{"compound": "pristine Al(111)", "system": "surface Al atom (bonded to 9 Al, and to Ti of the adsorbate; 0.1 Å below the adsorbate-free surface's top heavy atom; one of 2 alike) beside the adsorbed product of the step TiCl4 → TiCl3* + Cl*, adsorbed at an areal density of 0.91/nm²", "method": "r2SCAN on r2SCAN+rVV10 geometries", "remark": "the product may have lower forms", "Al Bader charge (ground state) [e]": 0.07, "q_Bader(Al) with the core hole (hole charge included) [e]": -1.58}